PET-MAD-S 1.6 (machine-learned potential) gives MoN<sub>2</sub>W (P6<sub>3</sub>/mmc) a bulk modulus B<sub>0</sub> of 306 GPa.
PBE predicts that Si<sub>2</sub>Sn (Imma) has a volume per atom of 25 Å³/atom.
HSE06@PBE gives Al<sub>4</sub>GaInN<sub>6</sub> (R3) a calculated bandgap energy of 3.7 eV.
HSE06@PBE gives the (100) surface of GeSnO4 (Cmmm) (6.5 Å film) an ionisation energy of 9.5 eV.